{"formula": "cubic Laves phase Co2Yb", "case": "neutral Co_{Yb} center, in the cobalt-rich limit, using a cell of 24 atoms", "xc": "TM", "remark": "doubtful: it includes the strain energy of another functional's geometry", "formation energy [eV]": 1.0}
{"formula": "BiAu3Mg4", "sg": "R-3m", "case": "neutral B_{i} center, 32-atom supercell, referenced to the pure elements", "xc": "hybrid DFT (HSE06)", "remark": "doubtful: it includes the strain energy of another functional's geometry", "formation energy [eV]": 2.4}
{"formula": "rutile-type IrO2", "case": "neutral V_{O} center, in the iridium-rich limit, using a cell of 24 atoms", "xc": "DFT (LDA)", "remark": "doubtful: it includes the strain energy of another functional's geometry", "formation energy [eV]": 2.8}
{"formula": "La4SbP2Se", "sg": "P2/m", "case": "neutral P_{Sb} center, 32-atom supercell, referenced to the pure elements", "xc": "SevenNet-0 (machine-learned potential)", "formation energy [eV]": -0.6}
{"formula": "ZrTaS2Te2", "sg": "P3m1", "case": "neutral Te vacancy (next to 3 Ta), 24-atom cell, from the pure elements", "xc": "PET-OMAD-S (machine-learned potential)", "remark": "doubtful: it includes the strain energy of another functional's geometry", "formation energy [eV]": 1.6}
{"formula": "Bi2PtSc6", "sg": "P31m", "case": "neutral Sc_{i} center, 27-atom supercell, referenced to the pure elements", "xc": "MACE-MPA-0 (machine-learned potential)", "formation energy [eV]": 2.3}
{"formula": "CuAu3La2", "sg": "Pmm2", "case": "neutral La_{Au} center (next to 3 Au), 24-atom supercell, referenced to the pure elements", "xc": "hybrid DFT (HSE06)", "remark": "doubtful: it includes the strain energy of another functional's geometry", "formation energy [eV]": 1.9}
{"formula": "ordered Hf0.5Ti0.5SSe", "sg": "Pm", "case": "neutral V_{S} center (next to 1 Hf and 2 Ti), 24-atom supercell, referenced to the pure elements", "xc": "PET-OMAD-S (machine-learned potential)", "remark": "doubtful: it includes the strain energy of another functional's geometry", "formation energy [eV]": 2.1}
{"formula": "ordered Hg0.25Zn0.75S0.25Se0.75", "sg": "P1", "case": "neutral Hg_{Zn} center (next to 2 S and 2 Se), 32-atom supercell, referenced to the pure elements", "xc": "DFT (r2SCAN)", "formation energy [eV]": 1.4}
{"formula": "ordered Sn0.5Ge0.5Si2N4", "sg": "I-4", "case": "neutral V_{Sn} center, 56-atom supercell, referenced to the pure elements", "xc": "AM05", "remark": "doubtful: it includes the strain energy of another functional's geometry", "formation energy [eV]": 7.8}
{"formula": "Al4Mg8Ba", "sg": "I4/mmm", "case": "neutral Ba_{i} center, 52-atom supercell, referenced to the pure elements", "xc": "DFT (r2SCAN)", "formation energy [eV]": 3.1}
{"formula": "CoFeTa4", "sg": "I422", "case": "neutral H_{i} center, 24-atom supercell, referenced to the pure elements", "xc": "MACE-MPA-0 (machine-learned potential)", "formation energy [eV]": -0.3}
{"formula": "La4Pt", "sg": "I4/m", "case": "neutral La vacancy, 25-atom cell, Pt-rich", "xc": "r2SCAN+SOC", "remark": "doubtful: it includes the strain energy of another functional's geometry", "formation energy [eV]": 0.3}
{"formula": "W2NbS3Te3", "sg": "Cm", "case": "neutral V_{S} center (site 2 of 3), 27-atom supercell, referenced to the pure elements", "xc": "rVV10", "formation energy [eV]": 3.1}
{"formula": "Ga3ZnAu4Y2", "sg": "P-4m2", "case": "neutral V_{Au} center (site 3 of 3), 30-atom supercell, referenced to the pure elements", "xc": "PET-OMAD-S (machine-learned potential)", "formation energy [eV]": 1.4}
{"formula": "Al2InBN4", "sg": "P-42m", "case": "neutral Al_{In} center, 32-atom supercell, referenced to the pure elements", "xc": "DFT (LDA)", "formation energy [eV]": -3.7}